Relaxed structures from a DFT study of interstitial O at the 1/2⟨110⟩ 60° dislocation in Ir (Fm-3m)

They can include metastable forms and reference structures, such as a clean host or a free molecule. Learned potentials proposed many of the starting structures, and made any amorphous part.

The defect in the dipole's cell (Ir630O), relaxed in PBEsol with the first 423 atoms held:
631
Lattice="41.2196 0 -0.6772 1.2199 26.5685 0.7014 0 0 8.1259" pbc="T T T"
Ir 24.336 1.26 -0.314
Ir 26.027 3.374 -0.24
Ir 32.51 5.323 -0.163
Ir 27.737 5.492 -0.171
Ir 22.82 5.698 -0.175
Ir 40.429 3.069 -0.131
Ir 37.247 5.254 -0.142
Ir 34.148 7.5 -0.118
Ir 38.822 7.468 -0.115
Ir 29.502 7.641 -0.119
Ir 24.94 7.872 -0.109
Ir 20.484 8.04 -0.073
Ir 35.735 9.694 -0.085
Ir 40.367 9.702 -0.11
Ir 31.114 9.81 -0.072
Ir 26.536 10.019 -0.053
Ir 16.011 7.983 0.024
Ir 21.998 10.23 -0.01
Ir 23.564 12.403 0.025
Ir 17.475 10.246 0.074
Ir 19.005 12.484 0.07
Ir 15.953 14.682 0.139
Ir 20.551 14.695 0.09
Ir 22.118 16.889 0.12
Ir 12.946 10.178 0.213
Ir 14.444 12.432 0.158
Ir 11.351 14.57 0.23
Ir 11.497 7.925 0.259
Ir 9.859 12.287 0.304
Ir 23.893 25.694 0.313
Ir 8.376 9.992 0.387
Ir 5.27 12.09 0.448
Ir 6.76 14.384 0.36
Ir 3.665 16.476 0.445
Ir 2.274 7.549 0.544
Ir 6.922 7.704 0.468
Ir 3.773 9.811 0.503
Ir 2.172 14.21 0.516
Ir 2.463 0.949 0.604
Ir 3.997 3.19 0.607
Ir 0.762 5.301 0.563
Ir 5.506 5.436 0.586
Ir 0.671 11.952 0.553
Ir 7.292 1.122 0.678
Ir 8.803 3.365 0.669
Ir 10.305 5.602 0.677
Ir 12.145 1.304 0.775
Ir 17.028 1.386 0.948
Ir 13.699 3.519 0.879
Ir 21.9 1.357 1.022
Ir 18.641 3.585 1.041
Ir 23.597 3.489 1.104
Ir 15.245 5.711 1.092
Ir 34.88 5.274 1.2
Ir 39.614 5.263 1.228
Ir 30.131 5.398 1.186
Ir 25.317 5.599 1.183
Ir 20.22 5.746 1.175
Ir 36.484 7.469 1.239
Ir 41.159 7.496 1.235
Ir 31.819 7.558 1.235
Ir 27.206 7.746 1.238
Ir 18.258 8.008 1.315
Ir 22.705 7.995 1.259
Ir 38.051 9.682 1.26
Ir 28.818 9.905 1.289
Ir 24.265 10.141 1.319
Ir 3.972 20.985 1.343
Ir 2.131 25.277 1.271
Ir 19.733 10.259 1.379
Ir 25.842 12.299 1.363
Ir 21.284 12.469 1.398
Ir 22.851 14.649 1.43
Ir 5.482 23.209 1.39
Ir 6.988 25.452 1.382
Ir 13.752 7.978 1.495
Ir 15.216 10.219 1.49
Ir 16.726 12.467 1.462
Ir 13.652 14.636 1.533
Ir 18.251 14.704 1.465
Ir 15.171 16.891 1.512
Ir 19.802 16.921 1.481
Ir 12.038 19.034 1.535
Ir 16.707 19.131 1.51
Ir 21.382 19.122 1.511
Ir 8.789 21.141 1.481
Ir 13.537 21.285 1.504
Ir 18.272 21.353 1.531
Ir 10.291 23.387 1.456
Ir 15.081 23.522 1.514
Ir 11.82 25.629 1.454
Ir 12.154 12.372 1.579
Ir 9.054 14.484 1.645
Ir 10.546 16.768 1.584
Ir 7.398 18.868 1.626
Ir 19.867 23.557 1.579
Ir 16.652 25.742 1.564
Ir 21.483 25.749 1.647
Ir 9.222 7.81 1.74
Ir 10.664 10.097 1.656
Ir 7.565 12.187 1.735
Ir 5.95 16.577 1.71
Ir 6.079 9.893 1.807
Ir 4.466 14.286 1.794
Ir 0.049 0.886 1.904
Ir 1.602 3.119 1.934
Ir 3.131 5.362 1.928
Ir 4.603 7.618 1.871
Ir 1.461 9.747 1.895
Ir 2.972 12.011 1.86
Ir 4.875 1.031 1.997
Ir 6.399 3.274 1.99
Ir 7.892 5.521 1.958
Ir 9.719 1.218 2.072
Ir 11.224 3.461 2.081
Ir 14.583 1.353 2.225
Ir 19.468 1.397 2.347
Ir 16.165 3.555 2.34
Ir 12.782 5.647 2.277
Ir 24.336 1.26 2.395
Ir 21.138 3.581 2.435
Ir 26.027 3.374 2.469
Ir 32.51 5.323 2.546
Ir 27.737 5.492 2.538
Ir 17.706 5.741 2.507
Ir 22.82 5.698 2.534
Ir 40.429 3.069 2.577
Ir 37.247 5.254 2.567
Ir 34.148 7.5 2.59
Ir 38.822 7.468 2.594
Ir 29.502 7.641 2.589
Ir 24.94 7.872 2.6
Ir 20.484 8.04 2.636
Ir 35.735 9.694 2.624
Ir 40.367 9.702 2.598
Ir 31.114 9.81 2.636
Ir 16.011 7.983 2.732
Ir 26.536 10.019 2.656
Ir 21.998 10.23 2.698
Ir 23.564 12.403 2.733
Ir 3.046 23.114 2.665
Ir 4.559 25.355 2.693
Ir 17.475 10.246 2.783
Ir 19.005 12.484 2.778
Ir 15.953 14.682 2.848
Ir 20.551 14.695 2.799
Ir 17.486 16.921 2.847
Ir 22.118 16.889 2.828
Ir 6.395 21.055 2.807
Ir 11.166 21.22 2.848
Ir 7.888 23.301 2.78
Ir 12.688 23.464 2.837
Ir 9.407 25.544 2.772
Ir 12.946 10.178 2.922
Ir 14.444 12.432 2.867
Ir 11.351 14.57 2.938
Ir 12.857 16.839 2.896
Ir 9.711 18.96 2.923
Ir 14.371 19.093 2.871
Ir 19.045 19.142 2.863
Ir 15.905 21.333 2.87
Ir 20.639 21.343 2.898
Ir 17.475 23.554 2.904
Ir 14.233 25.7 2.857
Ir 11.497 7.925 2.968
Ir 9.859 12.287 3.013
Ir 8.244 16.68 2.993
Ir 22.258 23.529 2.953
Ir 23.893 25.694 3.022
Ir 19.07 25.762 2.969
Ir 8.376 9.992 3.096
Ir 6.76 14.384 3.069
Ir 5.106 18.754 3.079
Ir 6.922 7.704 3.177
Ir 3.773 9.811 3.212
Ir 5.27 12.09 3.156
Ir 2.172 14.21 3.225
Ir 3.665 16.476 3.154
Ir 2.463 0.949 3.312
Ir 3.997 3.19 3.316
Ir 0.762 5.301 3.272
Ir 5.506 5.436 3.295
Ir 2.274 7.549 3.253
Ir 0.671 11.952 3.262
Ir 7.292 1.122 3.386
Ir 8.803 3.365 3.377
Ir 10.305 5.602 3.386
Ir 12.145 1.304 3.484
Ir 13.699 3.519 3.587
Ir 17.028 1.386 3.657
Ir 21.9 1.357 3.731
Ir 18.641 3.585 3.749
Ir 23.597 3.489 3.813
Ir 15.245 5.711 3.801
Ir 34.88 5.274 3.908
Ir 39.614 5.263 3.937
Ir 30.131 5.398 3.894
Ir 25.317 5.599 3.892
Ir 20.22 5.746 3.883
Ir 36.484 7.469 3.947
Ir 41.159 7.496 3.944
Ir 31.819 7.558 3.943
Ir 27.206 7.746 3.947
Ir 18.258 8.008 4.023
Ir 22.705 7.995 3.968
Ir 38.051 9.682 3.968
Ir 28.818 9.905 3.998
Ir 24.265 10.141 4.028
Ir 2.131 25.277 3.98
Ir 19.733 10.259 4.088
Ir 25.842 12.299 4.071
Ir 21.284 12.469 4.106
Ir 22.851 14.649 4.139
Ir 3.972 20.985 4.051
Ir 5.482 23.209 4.098
Ir 6.988 25.452 4.091
Ir 13.752 7.978 4.203
Ir 15.216 10.219 4.199
Ir 16.726 12.467 4.17
Ir 13.652 14.636 4.241
Ir 18.251 14.704 4.174
Ir 15.171 16.891 4.221
Ir 19.802 16.921 4.19
Ir 12.038 19.034 4.244
Ir 16.707 19.132 4.218
Ir 21.382 19.122 4.219
Ir 8.789 21.141 4.19
Ir 13.537 21.285 4.213
Ir 18.272 21.353 4.239
Ir 10.291 23.387 4.164
Ir 15.081 23.522 4.222
Ir 11.82 25.629 4.163
Ir 12.154 12.372 4.288
Ir 10.546 16.768 4.292
Ir 7.398 18.868 4.335
Ir 19.867 23.557 4.287
Ir 16.652 25.742 4.273
Ir 9.222 7.81 4.449
Ir 10.664 10.097 4.365
Ir 7.565 12.187 4.444
Ir 9.054 14.484 4.353
Ir 5.95 16.577 4.419
Ir 21.483 25.749 4.355
Ir 6.079 9.893 4.516
Ir 4.466 14.286 4.503
Ir 0.049 0.886 4.613
Ir 1.602 3.119 4.642
Ir 3.131 5.362 4.637
Ir 4.603 7.618 4.579
Ir 1.461 9.747 4.604
Ir 2.972 12.011 4.569
Ir 4.875 1.031 4.705
Ir 6.399 3.274 4.699
Ir 7.892 5.521 4.667
Ir 9.719 1.218 4.78
Ir 11.224 3.461 4.79
Ir 14.583 1.353 4.933
Ir 16.165 3.555 5.048
Ir 12.782 5.647 4.985
Ir 24.336 1.26 5.103
Ir 19.468 1.397 5.056
Ir 21.138 3.581 5.144
Ir 26.027 3.374 5.178
Ir 27.737 5.492 5.246
Ir 17.706 5.741 5.216
Ir 22.82 5.698 5.243
Ir 40.429 3.069 5.286
Ir 32.51 5.323 5.254
Ir 37.247 5.254 5.275
Ir 34.148 7.5 5.299
Ir 38.822 7.468 5.302
Ir 29.502 7.641 5.298
Ir 24.94 7.872 5.308
Ir 20.484 8.04 5.344
Ir 35.735 9.694 5.333
Ir 40.367 9.702 5.307
Ir 31.114 9.81 5.345
Ir 16.011 7.983 5.441
Ir 26.536 10.019 5.365
Ir 21.998 10.23 5.407
Ir 23.564 12.403 5.442
Ir 3.046 23.114 5.374
Ir 4.559 25.355 5.402
Ir 17.475 10.246 5.492
Ir 19.005 12.484 5.487
Ir 20.551 14.695 5.508
Ir 22.118 16.889 5.537
Ir 6.395 21.055 5.516
Ir 7.888 23.301 5.489
Ir 12.688 23.464 5.546
Ir 9.407 25.544 5.481
Ir 12.946 10.178 5.63
Ir 14.444 12.432 5.576
Ir 11.351 14.57 5.647
Ir 15.953 14.682 5.556
Ir 12.857 16.839 5.605
Ir 17.486 16.921 5.556
Ir 9.711 18.96 5.631
Ir 14.371 19.093 5.58
Ir 19.045 19.142 5.572
Ir 11.166 21.22 5.557
Ir 15.905 21.333 5.579
Ir 20.639 21.343 5.607
Ir 17.475 23.554 5.613
Ir 14.233 25.7 5.565
Ir 11.497 7.925 5.676
Ir 9.859 12.287 5.722
Ir 8.244 16.68 5.702
Ir 22.258 23.529 5.662
Ir 23.893 25.694 5.73
Ir 19.07 25.762 5.678
Ir 8.376 9.992 5.804
Ir 6.76 14.384 5.778
Ir 5.106 18.754 5.788
Ir 6.922 7.704 5.885
Ir 3.773 9.811 5.921
Ir 5.27 12.09 5.865
Ir 2.172 14.21 5.933
Ir 3.665 16.476 5.862
Ir 2.463 0.949 6.021
Ir 3.997 3.19 6.024
Ir 0.762 5.301 5.981
Ir 5.506 5.436 6.003
Ir 2.274 7.549 5.961
Ir 0.671 11.952 5.971
Ir 7.292 1.122 6.095
Ir 8.803 3.365 6.086
Ir 10.305 5.602 6.094
Ir 12.145 1.304 6.192
Ir 13.699 3.519 6.296
Ir 17.028 1.386 6.366
Ir 21.9 1.357 6.439
Ir 23.597 3.489 6.521
Ir 18.641 3.585 6.458
Ir 15.245 5.711 6.509
Ir 34.88 5.274 6.617
Ir 39.614 5.263 6.645
Ir 30.131 5.398 6.603
Ir 25.317 5.599 6.6
Ir 20.22 5.746 6.592
Ir 36.484 7.469 6.656
Ir 41.159 7.496 6.652
Ir 31.819 7.558 6.652
Ir 27.206 7.746 6.655
Ir 18.258 8.008 6.732
Ir 22.705 7.995 6.677
Ir 38.051 9.682 6.677
Ir 28.818 9.905 6.707
Ir 24.265 10.141 6.737
Ir 2.131 25.277 6.689
Ir 19.733 10.259 6.796
Ir 25.842 12.299 6.78
Ir 21.284 12.469 6.815
Ir 22.851 14.649 6.848
Ir 3.972 20.985 6.76
Ir 5.482 23.209 6.807
Ir 6.988 25.452 6.799
Ir 13.752 7.978 6.912
Ir 15.216 10.219 6.908
Ir 16.726 12.467 6.879
Ir 18.251 14.704 6.882
Ir 15.171 16.891 6.929
Ir 19.802 16.921 6.899
Ir 16.707 19.132 6.927
Ir 21.382 19.122 6.928
Ir 8.789 21.141 6.899
Ir 13.537 21.285 6.922
Ir 18.272 21.353 6.948
Ir 10.291 23.387 6.873
Ir 15.081 23.522 6.931
Ir 11.82 25.629 6.871
Ir 12.154 12.372 6.997
Ir 13.652 14.636 6.95
Ir 10.546 16.768 7.001
Ir 7.398 18.868 7.043
Ir 12.038 19.034 6.952
Ir 19.867 23.557 6.996
Ir 16.652 25.742 6.982
Ir 10.664 10.097 7.074
Ir 9.054 14.484 7.062
Ir 5.95 16.577 7.128
Ir 21.483 25.749 7.064
Ir 9.222 7.81 7.158
Ir 6.079 9.893 7.224
Ir 7.565 12.187 7.153
Ir 4.466 14.286 7.211
Ir 0.049 0.886 7.322
Ir 3.131 5.362 7.346
Ir 4.603 7.618 7.288
Ir 1.461 9.747 7.313
Ir 2.972 12.011 7.277
Ir 4.875 1.031 7.414
Ir 1.602 3.119 7.351
Ir 6.399 3.274 7.407
Ir 7.892 5.521 7.376
Ir 9.719 1.218 7.489
Ir 11.224 3.461 7.498
Ir 14.583 1.353 7.642
Ir 12.782 5.647 7.694
Ir 19.468 1.397 7.765
Ir 16.165 3.555 7.757
Ir 21.138 3.581 7.852
Ir 17.706 5.741 7.925
Ir 3.046 23.114 8.083
Ir 4.559 25.355 8.11
Ir 6.395 21.055 8.225
Ir 7.888 23.301 8.198
Ir 9.407 25.544 8.19
Ir 12.857 16.839 8.313
Ir 17.486 16.921 8.265
Ir 9.711 18.96 8.34
Ir 14.371 19.093 8.289
Ir 19.045 19.142 8.28
Ir 11.166 21.22 8.266
Ir 15.905 21.333 8.287
Ir 20.639 21.343 8.316
Ir 12.688 23.464 8.254
Ir 17.475 23.554 8.321
Ir 14.233 25.7 8.274
Ir 8.244 16.68 8.411
Ir 22.258 23.529 8.371
Ir 19.07 25.762 8.387
Ir 5.106 18.754 8.497
Ir 34.019 0.863 -0.255
Ir 29.183 1.055 -0.284
Ir 38.848 0.855 -0.185
Ir 35.642 3.055 -0.19
Ir 30.856 3.169 -0.221
Ir 37.294 11.896 -0.066
Ir 38.826 14.127 -0.058
Ir 40.343 16.372 -0.078
Ir 41.811 18.621 -0.065
Ir 32.692 11.981 -0.035
Ir 28.117 12.182 -0.008
Ir 34.265 14.151 0.001
Ir 29.707 14.354 0.035
Ir 35.829 16.33 0.016
Ir 25.143 14.569 0.063
Ir 31.287 16.513 0.074
Ir 26.727 16.74 0.105
Ir 32.877 18.649 0.125
Ir 37.315 18.591 0.08
Ir 28.34 18.907 0.155
Ir 23.712 19.072 0.158
Ir 35.192 20.847 0.211
Ir 30.092 21.049 0.207
Ir 25.357 21.241 0.213
Ir 40.283 20.88 0.276
Ir 36.834 22.989 0.347
Ir 31.857 23.199 0.286
Ir 27.04 23.385 0.271
Ir 28.722 25.508 0.341
Ir 38.466 25.209 0.436
Ir 33.597 25.259 0.378
Ir 41.797 23.077 0.478
Ir 36.428 0.841 1.125
Ir 31.609 0.939 1.081
Ir 26.761 1.156 1.054
Ir 33.253 3.093 1.146
Ir 28.446 3.27 1.124
Ir 38.033 3.048 1.19
Ir 33.42 9.736 1.276
Ir 34.991 11.92 1.305
Ir 39.591 11.912 1.265
Ir 30.4 12.071 1.333
Ir 36.549 14.111 1.33
Ir 41.105 14.157 1.252
Ir 38.084 16.348 1.331
Ir 31.981 14.234 1.372
Ir 27.428 14.466 1.404
Ir 33.558 16.377 1.393
Ir 29.014 16.627 1.45
Ir 35.112 18.525 1.45
Ir 39.557 18.608 1.383
Ir 32.433 20.993 1.439
Ir 24.427 16.826 1.468
Ir 30.618 18.787 1.506
Ir 26.033 18.999 1.513
Ir 37.88 20.861 1.596
Ir 27.738 21.155 1.561
Ir 22.996 21.305 1.555
Ir 29.447 23.287 1.638
Ir 24.643 23.469 1.615
Ir 34.389 23.011 1.675
Ir 31.147 25.401 1.706
Ir 26.303 25.608 1.683
Ir 2.84 18.652 1.849
Ir 39.363 23.057 1.756
Ir 36.035 25.206 1.756
Ir 1.387 16.407 1.884
Ir 40.924 25.25 1.856
Ir 29.188 1.047 2.419
Ir 1.488 20.934 2.441
Ir 34.019 0.866 2.453
Ir 38.858 0.862 2.525
Ir 35.643 3.055 2.519
Ir 30.856 3.168 2.487
Ir 37.293 11.897 2.643
Ir 40.341 16.373 2.63
Ir 41.809 18.617 2.644
Ir 32.691 11.98 2.675
Ir 28.115 12.174 2.7
Ir 34.266 14.144 2.709
Ir 38.826 14.129 2.652
Ir 29.699 14.33 2.742
Ir 35.828 16.328 2.731
Ir 25.144 14.57 2.772
Ir 31.281 16.495 2.784
Ir 26.727 16.741 2.814
Ir 32.893 18.527 2.823
Ir 37.321 18.581 2.788
Ir 28.339 18.905 2.865
Ir 23.713 19.072 2.867
O 33.56 20.435 2.941
Ir 35.572 20.812 2.914
Ir 30.116 21.053 2.924
Ir 25.365 21.241 2.916
Ir 40.275 20.882 2.996
Ir 31.888 23.18 2.995
Ir 27.039 23.384 2.978
Ir 28.722 25.506 3.049
Ir 36.922 23.05 3.072
Ir 38.495 25.232 3.148
Ir 33.597 25.265 3.079
Ir 41.795 23.079 3.189
Ir 36.431 0.844 3.835
Ir 31.61 0.94 3.787
Ir 26.761 1.156 3.762
Ir 28.445 3.271 3.831
Ir 38.034 3.048 3.899
Ir 33.254 3.093 3.855
Ir 33.42 9.736 3.984
Ir 34.991 11.919 4.017
Ir 39.591 11.912 3.973
Ir 30.399 12.069 4.042
Ir 36.55 14.111 4.04
Ir 41.105 14.157 3.961
Ir 38.085 16.349 4.041
Ir 31.98 14.231 4.08
Ir 27.429 14.468 4.114
Ir 33.555 16.375 4.128
Ir 39.556 18.609 4.101
Ir 29.016 16.628 4.155
Ir 24.427 16.826 4.177
Ir 35.117 18.527 4.184
Ir 30.626 18.793 4.206
Ir 26.033 18.999 4.22
Ir 37.86 20.863 4.304
Ir 27.737 21.156 4.279
Ir 22.997 21.306 4.263
Ir 29.448 23.287 4.339
Ir 24.643 23.47 4.322
Ir 34.361 23.04 4.385
Ir 31.146 25.403 4.42
Ir 26.303 25.608 4.391
Ir 32.451 21.04 4.456
Ir 39.346 23.055 4.473
Ir 36.038 25.21 4.461
Ir 1.387 16.406 4.592
Ir 2.84 18.653 4.558
Ir 40.919 25.246 4.567
Ir 29.182 1.054 5.124
Ir 1.484 20.934 5.147
Ir 34.019 0.864 5.161
Ir 38.849 0.855 5.234
Ir 35.642 3.055 5.228
Ir 30.858 3.166 5.197
Ir 40.342 16.371 5.338
Ir 37.294 11.896 5.353
Ir 32.691 11.98 5.385
Ir 28.118 12.183 5.41
Ir 34.265 14.148 5.415
Ir 38.826 14.128 5.362
Ir 35.828 16.329 5.442
Ir 41.81 18.617 5.352
Ir 29.709 14.353 5.452
Ir 25.143 14.569 5.481
Ir 31.288 16.517 5.497
Ir 26.727 16.74 5.523
Ir 37.314 18.598 5.514
Ir 32.877 18.659 5.544
Ir 28.34 18.909 5.574
Ir 23.711 19.072 5.575
Ir 35.225 20.856 5.629
Ir 30.089 21.053 5.642
Ir 25.356 21.24 5.621
Ir 40.271 20.883 5.707
Ir 31.86 23.204 5.726
Ir 27.041 23.385 5.687
Ir 36.838 23.002 5.773
Ir 33.593 25.269 5.791
Ir 28.722 25.508 5.758
Ir 41.801 23.074 5.901
Ir 38.468 25.212 5.858
Ir 36.429 0.84 6.543
Ir 31.612 0.931 6.498
Ir 26.762 1.156 6.471
Ir 28.447 3.269 6.54
Ir 38.032 3.046 6.607
Ir 33.252 3.094 6.564
Ir 33.42 9.735 6.693
Ir 34.993 11.914 6.725
Ir 39.591 11.911 6.681
Ir 36.545 14.116 6.748
Ir 41.106 14.156 6.67
Ir 38.087 16.348 6.748
Ir 30.4 12.071 6.75
Ir 31.983 14.236 6.789
Ir 27.429 14.467 6.821
Ir 33.558 16.392 6.823
Ir 39.559 18.608 6.804
Ir 29.012 16.632 6.864
Ir 24.426 16.826 6.885
Ir 35.096 18.557 6.882
Ir 30.624 18.79 6.917
Ir 26.034 18.999 6.93
Ir 32.517 20.937 6.999
Ir 37.83 20.862 7.014
Ir 27.702 21.153 6.982
Ir 22.998 21.306 6.972
Ir 24.645 23.469 7.031
Ir 34.339 23.024 7.085
Ir 29.44 23.286 7.052
Ir 31.141 25.409 7.127
Ir 26.303 25.609 7.101
Ir 39.339 23.047 7.176
Ir 36.029 25.206 7.174
Ir 1.388 16.407 7.301
Ir 2.842 18.651 7.264
Ir 40.917 25.244 7.274
Ir 1.522 20.935 7.861
